We ran RPBE//r2SCAN+rVV10 on the reaction O-H* + RuCp2 → O-Ru(C5H5)* + CpH (first ligand exchange) on silanol-terminated SiO₂(101) in the α-cristobalite structure, αOH = 4.9 OH/nm² (single silanols only) (1.63 nm² cell) (remark: r2SCAN+rVV10 missed its lab check on barriers) and found that its Ea from the adsorbed state is 1.87 eV, its TS energy vs. separated reactants is 2.07 eV, its reverse barrier from the adsorbed products is 0.50 eV and its maximum uphill energy along the full pathway through desorption, from any state to any later one is 2.17 eV.
We ran HSE06-D3(BJ)//r2SCAN+rVV10 on the reaction Mo(C6H6)2 → Mo(C6H6)* + C6H6 at a full inhibitor layer of acetic acid (bound by AcOH + OH* → C2H3O2* + H2O; 5.4 per nm²), less one molecule per cell, on a-Al₂O₃ with an OH site density of 7.2 sites/nm² (1.11 nm² cell) (remark: not checked against measurements; a lower path may exist; an unconfirmed saddle; one patch of a glass that a learned potential made; the reference layer relaxed to a lower form; the slab has a lower form) and found that its activation barrier relative to the adsorbed state is 1.82 eV.
When the etch step *HfF4 + HCl(g) → *HfF4-Cl + H (on 1 O) (HCl splitting its H-Cl bond) on amorphous-phase HfO₂, θ(F) = 6.7 nm⁻² (at a site where one Hf atom starts bonded to O at 1.96, O at 2.03, O at 2.03, F at 2.16, F at 2.18, F at 2.25, F at 2.43 Å, 1.19 nm² cell) is calculated with rev-vdW-DF2//r2SCAN+rVV10 (remark: not checked against measurements; a barrierless path may exist; a higher saddle may lie on the way; one patch of a glass that a learned potential made; one site of one small amorphous model; the saddle covers only a later part of the step; the saddle may be that of another motion; the surface is metastable, as it has a lower form), the reaction barrier with respect to the path's starting point is 0.37 eV and the ETS relative to the separated reactants is -0.44 eV.
We ran HSE06-D3(BJ)//r2SCAN+rVV10 on the etch step (*N)2(*NH)Si(SH) + HF(g) + H2O(g) → (*N)2(*NH)SiF + H2O(g) + H2S(g) (HF replacing SH, with H2O as the proton's relay) on β-Si₃N₄(0001) with 6.0 × 10¹⁴ NH₂/cm² and 6.0 × 10¹⁴ NH/cm² (1.50 nm² cell) (remark: r2SCAN+rVV10 missed its lab check on barriers; a barrierless path may exist; a higher saddle may lie on the way; a lower adsorbed state, with the proton already passed, may exist) and found that its Ea (from the adsorbed state) is 1.83 eV.
When the reaction NMe3 → C3H8N* + H* (by C-H scission, with the H going to the surface's N; NMe3 = trimethylamine) on bare TiN(100) (1.16 nm² cell) is calculated with optB88-vdW//r2SCAN+rVV10 (remark: r2SCAN+rVV10 missed its lab check on barriers), the activation barrier relative to the adsorbed state is 1.55 eV and the apparent activation energy relative to the separated reactants is 0.45 eV.
We ran r2SCAN+rVV10 on the reaction O-[C3H9Si]* + MoCl5 → O-MoCl4* + [C3H9Si]Cl at a full inhibitor layer of (dimethylamino)trimethylsilane (bound by SiMe3(NMe2) + H* → SiC3H9* + C2H7N; 2.8 per nm²) on Cu₂O(100) with 5.6×10¹⁴ cm⁻² bridging OH (copper native oxide model) (1.43 nm² cell) (remark: not checked against measurements; an unconfirmed saddle; its electronic state is in doubt; the adsorbed precursor is ionized, so this holds only at about one per cell) and found that its activation barrier relative to the adsorbed state is 2.30 eV.
When the reaction Cl* + H* → HCl(g) (recombinative desorption) with one atom from each of two neighbouring top atoms that aren't dimerised (GeH-Cl and SnH-H) on otherwise H-terminated Ge(001)-(2×1) (2.56 nm² cell) is calculated with r2SCAN+rVV10 (remark: this method missed its lab check on barriers; a lower path may exist), the ΔE‡ is 1.63 eV and the reverse barrier from the adsorbed products is 1.50 eV.
We ran RPBE//r2SCAN+rVV10 on the reaction AcOH → OAc* + H* (by O-H scission; AcOH = acetic acid) on amorphous RuO₂ film on Ru(0001) bearing 3.8 OH/nm² (model of the native oxide on Ru) (1.57 nm² cell) (remark: r2SCAN+rVV10 missed its lab check on barriers; a lower path may exist; its electronic state is in doubt; one patch of a glass that a learned potential made; the saddle may be that of another motion) and found that its activation barrier relative to the adsorbed state is 0.47 eV and its apparent activation energy relative to the separated reactants is 0.26 eV.
When the reaction C4H10N* → C4H9* + HN* at a full inhibitor layer of butylamine (bound by BuNH2 → C4H10N* + ½ H2; 6.1 per nm²) on pristine W(110) (1.48 nm² cell) is calculated with rev-vdW-DF2//r2SCAN+rVV10 (remark: r2SCAN+rVV10 missed its lab check on layers' densities and losses), the energy barrier to reaction is 1.40 eV.
We ran r2SCAN+rVV10 on the etch step *MoF3 + *F → MoF4(g) (the Mo is an adatom, and takes F from the terrace) on (110) surface of molybdenum carrying 3.6 F per nm² on the terrace (1.12 nm² cell) (remark: not checked against measurements; a structure isn't fully relaxed) and found that its kinetic barrier is 0.45 eV and its reverse barrier from the adsorbed products is 0.26 eV.
When the etch step Cl2(g) → Cl (near the surface, with no covalent bond to it) + Cl (on a further Si), with none of the surface's bonds parted (the first reaction of Cl2 near the Si-Ge back bond of (*Ge)SiCl3; once the site has reacted with 2 Cl2; Ge in place of three of the site's Si neighbours) on Si(100)-(2×1), with one Cl on each dimer atom (1.18 nm² cell) is calculated with r2SCAN+rVV10 (remark: this method missed its lab check on barriers; a higher saddle may lie on the way; another bond may react more easily; includes the strain of a crowded layer), the Ea from the adsorbed state is 1.24 eV, the ETS relative to the separated reactants is 1.04 eV and the effective barrier, defined as the largest rise from any state to a later state is 1.24 eV.
When the ligand transfer O* + SOCl2 → O-SOCl* + Cl*, which hands Cl to a top In atom (originally bonded to 5 O) on bare bixbyite-type In₂O₃(111) (1.78 nm² cell) is calculated with HSE06-D3(BJ)//r2SCAN+rVV10 (remark: not checked against measurements; the barrier may be largely the molecule's release from another site; the ligand ends on another atom), the Ea from the adsorbed state is 0.74 eV, the ETS relative to the separated reactants is -0.38 eV and the Ea,rev is 2.33 eV.
We ran RPBE//r2SCAN+rVV10 on the reaction SiMe2(NMe2)2 → SiMe2(NMe2)* + NMe2* (SiMe2(NMe2)2 = bis(dimethylamino)dimethylsilane) on pristine Pt(111) (1.07 nm² cell) (remark: r2SCAN+rVV10 missed its lab check on barriers; its electronic state is in doubt) and found that its activation barrier relative to the adsorbed state is 1.07 eV and its apparent activation energy relative to the separated reactants is 1.97 eV.
When the reaction SiH2* → Si* + H2(g) (elimination from an adsorbed fragment; the group's H leaves with one of its own H atoms) bridging the two atoms of one dimer (Ge and Ge) on Si(001)-(2×1) with first-layer atoms of Ge and all other surface sites capped by H (2.36 nm² cell) is calculated with ωB97M-V//r2SCAN+rVV10 (remark: not checked against measurements; a higher saddle may lie on the way), the ΔE‡ is 1.83 eV and the reverse barrier from the adsorbed products is 0.25 eV.
We ran r2SCAN+rVV10 on the reaction H* + H* → H2(g) (recombinative desorption) at two neighbouring top atoms (Si-H and Si-H) on H-covered 4H-SiC(0001) (0.98 nm² cell) (remark: this method missed its lab check on barriers; a spin crossing wasn't calculated) and found that its ΔE‡ is 3.16 eV and its maximum uphill energy along the full pathway through desorption, from any state to any later one is 3.17 eV.
We ran HSE06-D3(BJ)//r2SCAN+rVV10 on the etch step *AlF + *N + HF(g) + H2O(g) → *AlF-F + *N-H + H2O(g) (HF splitting its H-F bond over AlF and N, with H2O as the proton's relay) on AlN(0001), with three F for every four top Al atoms (at a site with one N that starts bonded to Al at 1.91, Al at 1.93, Al at 1.94 and Al at 1.95 Å, 1.00 nm² cell) (remark: not checked against measurements; a higher saddle may lie on the way; a lower path may exist; other bonds change too; the polar slab has an unscreened field; the saddle covers only a later part of the step) and found that its Ea (from the adsorbed state) is 2.69 eV and its ETS (relative to separated reactants) is -1.07 eV.
When the etch step ClF3(g) → ClF2 (on 1 O) + F (on 1 Ti) (ClF3 breaking its Cl-F bond) on bare anatase TiO2(101) (1.16 nm² cell) is calculated with r2SCAN+rVV10 (remark: not checked against measurements; no saddle was found; the barrier from the intact adsorbed state is unknown), the activation barrier with respect to the path's initial configuration is 0.00 eV.
When the reaction O-H* + MoOCl4 → O-MoCl4(OH)* on a-MoO₃ surface (4.1 OH nm⁻²) representing the native oxide of molybdenum (1.46 nm² cell) is calculated with r2SCAN+rVV10 (remark: this method missed its lab check on barriers; from a constrained structure, not a true saddle; one patch of a glass that a learned potential made), the activation barrier relative to the adsorbed state is 1.23 eV and the apparent activation energy relative to the separated reactants is 0.28 eV.